{"formula": "vitreous As2Se3", "case": "reaction As-Se + NH3 → As-NH2 + H-Se of one molecule with one As-Se bond, one typical scissile bond of 2.41 Å in the bare host, first coordination shell of the As to be attacked: 3 Se, of the leaving Se: 2 As subtending 94°", "xc": "r2SCAN+rVV10", "remark": "a learned potential made the glass", "partial charge of the attacked arsenic from Bader analysis [e]": 0.48, "Bader charge on the leaving Se atom [e]": -0.34}